compound; system; functional; remark; result
AlN; O interstitial defect (O(i)), in the lowest-energy configuration along its migration path; DFT (PBEsol); not checked against measurements; "lowest principal value of the elastic dipole (positive if it expands the crystal) (charge -2, Fermi level at the valence band top) 1.4 eV; middle principal value of the elastic dipole (positive if it expands the crystal) (charge -2, Fermi level at the valence band top) 19.7 eV; highest principal value of the elastic dipole (positive if it expands the crystal) (charge -2, Fermi level at the valence band top) 19.7 eV"
Ir (fcc) sigma-9 (221)[1-10] symmetric tilt boundary containing Al; solute concentration at the boundary of 1 atom/0.89 nm²; r2SCAN meta-GGA; not checked against measurements; free-surface segregation energy from a substitutional site in bulk Ir (negative if bound) (solute at its most stable site on either fracture surface) -0.79 eV